DFT results

| formula | space group | system | functional | result | expt. |
|---|---|---|---|---|---|
| K2ZrF4Br2 | I4/mmm | - | hybrid DFT (HSE06) | ρ 2.956 g cm⁻³; average nearest-neighbor distance 2.309 Å; unit cell dimension a 7.107 Å; unit-cell parameter c 9.013 Å; avg. 1NN shell distance (F site) 1.995 Å | - |
| WSBr4 | P-1 | - | r²SCAN+D3(BJ) | ρ 5.039 g cm⁻³; average nearest-neighbor distance 2.335 Å; unit cell dimension a 6.394 Å; lattice constant b 7.255 Å; unit-cell parameter c 8.405 Å; avg. 1NN shell distance (Br site) 2.461 Å | WSBr4 (P21/c): density 5.06 g/cm³ (single crystal, X-ray density, X-ray diffraction) |
| Li2IrHg | I4/mmm | - | DFT (r2SCAN) | ρ 11.55 g cm⁻³; unit cell dimension a 3.937 Å; average distance from the Hg site to its 12 nearest neighbors 2.745 Å | - |
| Zn3W3O8 | R-3m | - | DFT (r2SCAN) | ρ 9.530 g cm⁻³; average nearest-neighbor distance 1.977 Å; unit cell dimension a 5.604 Å; unit-cell parameter c 16.83 Å; average distance from the W site to its 6 nearest neighbors 2.099 Å | - |
| Al3Co2Fe7 | C2/m | - | DFT (PBEsol) | ρ 7.270 g cm⁻³; average nearest-neighbor distance 2.422 Å; unit cell dimension a 13.22 Å; lattice constant b 3.983 Å; unit-cell parameter c 5.656 Å; conventional unit-cell parameter β 115.2 ° | - |
| Ga2SrBaH10 | Imm2 | - | DFT (r2SCAN) | ρ 3.428 g cm⁻³; unit cell dimension a 4.726 Å; lattice constant b 10.21 Å; unit-cell parameter c 7.519 Å; avg. 1NN shell distance (H site) 2.052 Å | - |
| AlRuMg2 | P6_3/mmc | - | DFT (r2SCAN) | ρ 4.200 g cm⁻³; average nearest-neighbor distance 2.668 Å; unit cell dimension a 4.330 Å; unit-cell parameter c 8.604 Å; average distance from the Al site to its 3 nearest neighbors 2.500 Å | - |
| AlB4N3As2 | R3m | - | DFT (r2SCAN) | ρ 4.336 g cm⁻³; average nearest-neighbor distance 1.688 Å; unit cell dimension a 3.043 Å; unit-cell parameter c 37.54 Å; avg. 1NN shell distance (N site) 1.736 Å | - |
| C24H15BiF6O8S8 | P-1 | - | rVV10 | ρ 2.380 g cm⁻³; average nearest-neighbor distance 1.366 Å; unit cell dimension a 7.259 Å; lattice constant b 10.47 Å; unit-cell parameter c 10.47 Å; average distance from the Bi site to its 6 nearest neighbors 2.298 Å | - |
| Al5N3PAs | C222_1 | - | hybrid DFT (HSE06) | ρ 3.357 g cm⁻³; average nearest-neighbor distance 2.061 Å; unit cell dimension a 4.907 Å; lattice constant b 23.23 Å; unit-cell parameter c 4.908 Å | - |
| AlOsNbMg | F-43m | - | DFT (PBEsol) | ρ 9.050 g cm⁻³; average nearest-neighbor distance 2.711 Å; unit cell dimension a 6.261 Å; average distance from the Os site to its 8 nearest neighbors 2.711 Å | - |
| SnBaSb2O8 | C2/m | - | DFT (r2SCAN) | ρ 5.263 g cm⁻³; average nearest-neighbor distance 1.962 Å; unit cell dimension a 8.428 Å; lattice constant b 5.864 Å; unit-cell parameter c 8.034 Å; conventional unit-cell parameter β 94.10 ° | - |
| vacancy-ordered double perovskite PtCs2Cl6 | Fm-3m | ε_[110] = +0.8%, uniaxial | DFT (PBEsol) | ρ 4.204 g cm⁻³; average nearest-neighbor distance 2.608 Å; minimum first-shell coordination distance d_min of Pt 2.323 Å; largest Pt–ligand distance in the first coordination shell 2.323 Å; average Poisson strain -0.199 % | unstrained PtCs2Cl6 (Fm-3m): density 4.197 g/cm³ |
| SnAu | Immm | - | DFT (PBEsol) | ρ 11.66 g cm⁻³; average nearest-neighbor distance 2.826 Å; unit cell dimension a 3.803 Å; lattice constant b 4.182 Å; unit-cell parameter c 5.653 Å; average distance from the Au site to its 13 nearest neighbors 3.427 Å | SnAu (δ, NiAs type, P63/mmc): density 11.74 g/cm³ |
| SnZnCl6 | P3 | - | hybrid DFT (HSE06) | ρ 3.232 g cm⁻³; average nearest-neighbor distance 2.384 Å; unit cell dimension a 6.342 Å; unit-cell parameter c 17.56 Å | - |
| HgCoCd2Te4 | Pmm2 | - | DFT (r2SCAN) | ρ 6.277 g cm⁻³; average nearest-neighbor distance 2.716 Å; unit cell dimension a 4.523 Å; lattice constant b 9.077 Å; unit-cell parameter c 6.409 Å; average distance from the Co site to its 4 nearest neighbors 2.618 Å | - |
| Ir5MoV4 | P4/mmm | - | DFT (r2SCAN) | ρ 15.04 g cm⁻³; average nearest-neighbor distance 2.670 Å; unit cell dimension a 2.744 Å; unit-cell parameter c 18.49 Å; average distance from the Mo site to its 12 nearest neighbors 2.750 Å | - |
| Ca2Sc2O5 | Pbam | at 6 GPa | DFT (r2SCAN) | ρ 3.704 g cm⁻³; average nearest-neighbor distance 2.093 Å; average distance from the Ca site to its 8 nearest neighbors 2.554 Å | - |
| MgSe | I-43m | - | DFT (r2SCAN) | ρ 2.610 g cm⁻³; average nearest-neighbor distance 2.505 Å; unit cell dimension a 8.071 Å; average distance from the Mg site to its 4 nearest neighbors 2.574 Å | MgSe (cubic): density 4.2 g/cm³ |
| TiCdN2 | I4_1/amd | - | DFT (r2SCAN) | ρ 6.769 g cm⁻³; average nearest-neighbor distance 2.084 Å; unit cell dimension a 4.450 Å; unit-cell parameter c 9.331 Å; average distance from the Ti site to its 6 nearest neighbors 2.174 Å | - |
| Ag2Cu3Pt2 | R3m | - | DFT (r2SCAN) | ρ 13.15 g cm⁻³; average nearest-neighbor distance 2.667 Å; unit cell dimension a 2.749 Å; unit-cell parameter c 46.09 Å; average distance from the Ag site to its 12 nearest neighbors 2.756 Å | - |
| Ag8Zr | I4/mmm | - | DFT (PBEsol) | ρ 10.21 g cm⁻³; average nearest-neighbor distance 2.878 Å; unit cell dimension a 8.772 Å; unit-cell parameter c 4.034 Å; average distance from the Zr site to its 12 nearest neighbors 2.909 Å | - |
| CaAgAs | P-6m2 | - | DFT (r2SCAN) | ρ 5.473 g cm⁻³; average nearest-neighbor distance 2.779 Å; unit cell dimension a 4.444 Å; unit-cell parameter c 11.86 Å; average distance from the As site to its 3 nearest neighbors 2.569 Å | - |
| C4H4S2 | P2_1 | - | HSE06+D3 | ρ 1.277 g cm⁻³; average nearest-neighbor distance 1.254 Å; unit cell dimension a 4.313 Å; lattice constant b 8.768 Å; unit-cell parameter c 8.186 Å; conventional unit-cell parameter β 102.5 ° | - |
| TiCs2Cl2Br4 | I4/mmm | - | DFT (r2SCAN) | ρ 3.850 g cm⁻³; average nearest-neighbor distance 2.746 Å; unit cell dimension a 7.530 Å; unit-cell parameter c 10.71 Å; average distance from the Ti site to its 6 nearest neighbors 2.468 Å | - |
| KAuBa2Sb2 | P-6m2 | - | DFT (r2SCAN) | ρ 5.795 g cm⁻³; average nearest-neighbor distance 3.340 Å; unit cell dimension a 5.914 Å; unit-cell parameter c 14.27 Å; average distance from the Au site to its 14 nearest neighbors 3.755 Å | - |
| AgCo3Ru | R3m | - | DFT (r2SCAN) | ρ 9.895 g cm⁻³; average nearest-neighbor distance 2.524 Å; unit cell dimension a 2.637 Å; unit-cell parameter c 32.24 Å; average distance from the Ru site to its 12 nearest neighbors 2.616 Å | - |
| PbZnCdO4 | P2/m | - | DFT (r2SCAN) | ρ 8.283 g cm⁻³; average nearest-neighbor distance 2.107 Å; unit cell dimension a 5.417 Å; lattice constant b 3.237 Å; unit-cell parameter c 10.27 Å; conventional unit-cell parameter β 91.02 ° | - |
| Mo2IrNiSi2 | F-43m | - | DFT (r2SCAN) | ρ 8.971 g cm⁻³; average nearest-neighbor distance 2.409 Å; unit cell dimension a 11.39 Å; average distance from the Ir site to its 8 nearest neighbors 2.521 Å | - |
| BeZn6Te7 | R3 | - | DFT (PBEsol) | ρ 5.713 g cm⁻³; average nearest-neighbor distance 2.555 Å; unit cell dimension a 11.21 Å; unit-cell parameter c 10.38 Å; average distance from the Zn site to its 4 nearest neighbors 2.620 Å | - |
| MgCd2HgTe4 | P3m1 | - | hybrid DFT (HSE06) | ρ 5.701 g cm⁻³; average nearest-neighbor distance 2.826 Å; unit cell dimension a 4.624 Å; unit-cell parameter c 15.10 Å; average distance from the Te site to its 4 nearest neighbors 2.832 Å | - |
| D019 Co3Mo | - | - | DFT (PBEsol) | ρ 10.22 g cm⁻³; average nearest-neighbor distance 2.462 Å; unit cell dimension a 5.039 Å; unit-cell parameter c 4.029 Å; average distance from the Co site to its 12 nearest neighbors 2.498 Å | a = 5.125, c = 4.113 Å (DO19) |